Calculated properties

DD-PBE0 on HSE06 geometries gives palladium replacing gallium in GaN (charge -1, spin 1, about Cs symmetry, nucleus: Ga with 4 N at 1.91 to 1.97 Å, 3.2 Å from the atom with the most spin, mean of 2 alike) (remark: the isotropic part lacks core polarization) an isotropic hf interaction constant a of ⁶⁹Ga of -13.8 MHz and a b(⁶⁹Ga) (axial hf term, A∥ = a + 2b) of -0.59 MHz. DD-PBE0 on HSE06 geometries gives In on Ga's site next to a vacancy of Ga in beta-Ga2O3 (space group C2/m) (charge -2, spin 1/2, on the Ga site with 4 O at a mean 1.84 Å and the Ga site with 6 O at a mean 2.00 Å, about Cs symmetry, nucleus: Ga with 4 O at 1.83 to 1.87 Å, 4.29 Å from the atom with the most spin) (remark: the isotropic part lacks core polarization) an isotropic hf interaction constant a of ⁶⁹Ga of -3.97 MHz and a b(⁶⁹Ga) (axial hf term, A∥ = a + 2b) of 0.37 MHz. PBEsol on HSE06 geometries predicts that Ta on Ga's site in zinc-blende GaAs (space group F-43m) (charge 0, spin 1, about Td symmetry, nucleus: Ga with 4 As at 2.45 to 2.46 Å, 4.04 Å from the atom with the most spin, mean of 12 alike) (remark: the isotropic part lacks core polarization) has an isotropic hf interaction constant a of ⁶⁹Ga of 93.6 MHz and a b(⁶⁹Ga) (axial hf term, A∥ = a + 2b) of 2.16 MHz.